{"formula": "3C-SiC", "sg": "F-43m", "case": "O on C's site next to a vacancy of Si, 3C polytype, charge 0, spin 1, about C3v symmetry, nucleus: C with 4 Si at 1.88 to 1.91 Å, 2.98 Å from the atom with the most spin, mean of 6 alike", "xc": "DFT-HSE06", "¹³C hyperfine tensor eigenvalue with the smallest absolute value [MHz]": 4.82, "principal ¹³C hyperfine coupling constant of intermediate magnitude [MHz]": 4.86, "¹³C hyperfine tensor eigenvalue with the largest absolute value [MHz]": 9.96, "core-polarization correction to the ¹³C Fermi-contact hyperfine coupling [MHz]": -1.65}